Simulation summary

Q: What does r2SCAN+rVV10 give for C₈H₄N₂ in P2₁/c?
A: The mean Bader effective charge QB of C is 0.26 e, the mean Bader effective charge QB of H is 0.12 e and the mean Bader effective charge QB of N is -1.28 e.

Q: What does r²SCAN give for the strontium palladium silicide Sr₂Pd₃Si in R3̄m?
A: The mean Bader effective charge QB of Sr is 1.30 e, the mean Bader effective charge QB of Pd is -0.77 e and the mean Bader effective charge QB of Si is -0.31 e.

Task: estimate the r²SCAN result for the Sc-Ru-Al compound Sc₆RuAl₃ in P2₁/m.
Answer: mean Bader effective charge QB of Sc 1.28 e, mean Bader effective charge QB of Ru -2.75 e and mean Bader effective charge QB of Al -1.63 e

Q: What does r²SCAN give for the Zr-Mo-Ru compound Zr₂MoRu in P4/mmm?
A: The mean Bader effective charge QB of Zr is 1.31 e, the mean Bader effective charge QB of Mo is -1.08 e and the mean Bader effective charge QB of Ru is -1.53 e.

Q: What does r²SCAN give for the Ta-V-Rh compound TaVRh in P4mm?
A: The mean Bader effective charge QB of Ta is 0.74 e, the mean Bader effective charge QB of V is 0.43 e and the mean Bader effective charge QB of Rh is -1.16 e.

Task: estimate the r²SCAN result for YSbO₄ in C2/c.
Answer: mean Bader effective charge QB of Y 2.30 e, mean Bader effective charge QB of Sb 3.02 e and mean Bader effective charge QB of O -1.33 e

Q: What does r2SCAN+U give for vanadium trifluoride (VF₃) in P2₁/c?
A: The mean Bader effective charge QB of V is 2.16 e and the mean Bader effective charge QB of F is -0.72 e.

Q: What does r²SCAN give for Y2Pd4ZnGa3 in P-4m2?
A: The mean Bader effective charge QB of Y is 1.79 e, the mean Bader effective charge QB of Pd is -1.00 e, the mean Bader effective charge QB of Zn is 0.13 e and the mean Bader effective charge QB of Ga is 0.09 e.

Task: estimate the r²SCAN result for the vanadium molybdenum nitride VMoN₂ in P6₃/mmc.
Answer: mean Bader effective charge QB of V 1.50 e, mean Bader effective charge QB of Mo 1.54 e and mean Bader effective charge QB of N -1.52 e

Q: What does r²SCAN give for Th6Mn23-type Yb₆Fe₂₃?
A: The mean Bader effective charge QB of Yb is 1.23 e and the mean Bader effective charge QB of Fe is -0.32 e.

Task: estimate the r²SCAN result for the hafnium gallium silicide Hf₄GaSi in P4/mcc.
Answer: mean Bader effective charge QB of Hf 0.81 e, mean Bader effective charge QB of Ga -1.50 e and mean Bader effective charge QB of Si -1.72 e

Task: estimate the r2SCAN+rVV10 result for TlAg2RuCl8 in P2/m.
Answer: mean Bader effective charge QB of Tl 1.28 e, mean Bader effective charge QB of Ag 0.67 e, mean Bader effective charge QB of Ru 1.24 e and mean Bader effective charge QB of Cl -0.48 e